With r2SCAN meta-GGA, we obtain for an isolated Po impurity in fluorite-type cobalt disilicide a solution enthalpy ΔH_sol of polonium of 3.55 eV, a solution enthalpy ΔH_sol of Po at the solid solubility limit of 3.55 eV, a ΔV per Po atom of 15.7 Å³ and a solute–vacancy binding energy of polonium of 1.14 eV.